First-principles data

We ran r²SCAN on D019 V3Sn (-1.5% (0001) biaxial strain, out-of-plane dimension fixed) and found that its ⟨dNN⟩ is 2.578 Å, its minimum distance from Sn to its nearest neighbors is 2.771 Å and its longest center-to-vertex distance in the Sn coordination polyhedron is 2.849 Å.